First-principles data

(2×1)-reconstructed Si(100) surface with one H per dimer atom, of which 0.8 per nm² are then replaced with Cl, recoil ejection of Cl from the surface, individual trajectory of chlorine recoiling perpendicularly outward from the very top of the slab, initial kinetic energy 5.013 eV, 1 Cl–Si bond to the surface, 0 K, 1.18 nm² cell / r²SCAN molecular dynamics / upward displacement of the Cl atom at 10.17 fs 0.51 Å / upward displacement of the Cl atom at 22.44 fs 1.04 Å / upward displacement of the Cl atom at 35.64 fs 1.51 Å / upward displacement of the Cl atom at 53.24 fs 2.01 Å / upward displacement of the Cl atom at 77.44 fs 2.54 Å
gas-phase reaction Cu(allyl)2 → Cu(allyl) + allyl / a collision-limit estimate on r²SCAN-D4//PBE0-D3(BJ) (remark: not checked against measurements) / upper-bound log10 k(p→∞) at 200 °C, with k in s⁻¹ -0.6 / upper-bound log10 k(p→∞) at 300 °C, with k in s⁻¹ 2.7 / upper-bound log10 k(p→∞) at 400 °C, with k in s⁻¹ 5.1